## monoclinic hafnium(IV) oxide, Ba-for-Hf substitution paired with a N-for-O substitution (Ba_{Hf}–N_{O}), C1-symmetric defect at the 3-fold O site, q = +3
r²SCAN results
average N–O bond length over 2 bonds to the defect N: 1.264 Å
net integrated spin magnetization: 0 Bohr magnetons